First-principles data

[r2SCAN+rVV10] orthorhombic Ni3B(011)/cubic Cu(100) interface, coincidence cell 2: ideal work of separation = 3.70 J/m2, shortest nearest-neighbor distance across the interface = 2.20 Å, ΔΦ (Ni3B relative to Cu) = 0.396 eV
[r2SCAN+rVV10] monoclinic TaSe3(10-1)/W(110) (Im-3m) interface: ideal work of separation = 1.92 J/m2, shortest nearest-neighbor distance across the interface = 2.44 Å, ΔΦ (TaSe3 relative to W) = 0.197 eV
[r²SCAN] Ba4Y3F17 (P1, No. 1): net spin moment = 0.00 μ_B/atom
[r2SCAN+rVV10 with HSE06 band edges] Pnma SrCO3(001) on P63/mmc WSe2(0001): valence band offset E_v(SrCO3) − E_v(WSe2) = -0.667 eV, conduction band offset E_c(SrCO3) − E_c(WSe2) = 4.32 eV
[HSE06 + spin-orbit coupling] AlP/AlAs interface, strained to AlAs0.375P0.625 (001): conduction band offset E_c(AlAs) − E_c(AlP) = 0.252 eV, valence band offset E_v(AlP) − E_v(AlAs) = -0.561 eV, theoretical band gap of AlP = 2.10 eV, theoretical band gap of AlAs = 1.79 eV
[r2SCAN+rVV10] orthorhombic GeS(100)/tetragonal BiOI(001) interface: ideal work of separation = 0.259 J/m2, shortest nearest-neighbor distance across the interface = 3.53 Å, interface dipole = 0.0864 eV
[r2SCAN+rVV10 with HSE06 band edges] hexagonal Al5C3N(0001) on a hexagonal BN(0001) substrate: valence band offset E_v(Al5C3N) − E_v(BN) = 2.15 eV, conduction band offset E_c(Al5C3N) − E_c(BN) = -1.07 eV
[r2SCAN+rVV10] cubic LiI(100)/cubic Si(100) interface: ideal work of separation = 0.541 J/m2, shortest nearest-neighbor distance across the interface = 2.60 Å, interface dipole = -1.23 eV